Computed values

With r2SCAN meta-GGA, we obtain for the (110) surface of Co3Pt4Cu (P4/mmm) (5.7 Å film) a density of states within about 0.2 eV of the Fermi energy of 0.748 states/eV per atom, a spin polarization near the Fermi level of -54.77 % and a maximum spin magnetic moment on a single atom of 2.294 μB.
Calculations on a (110)-cut slab of MoRu3Si2 (thickness t ≈ 8 Å (ordered-cell indices)) with DFT (PBEsol) yield a density of states within about 0.2 eV of the Fermi energy of 0.558 states/eV per atom.
With MS-PBEl, we obtain for CdSnAsSb (R3m) a density of states within about 0.2 eV of the Fermi energy of 0.062 states/eV per atom.
With HSE12s, we obtain for the Pt3Ag7 (110) surface (Pmm2) (slab thickness = 6.9 Å) a density of states within about 0.2 eV of the Fermi energy of 0.384 states/eV per atom.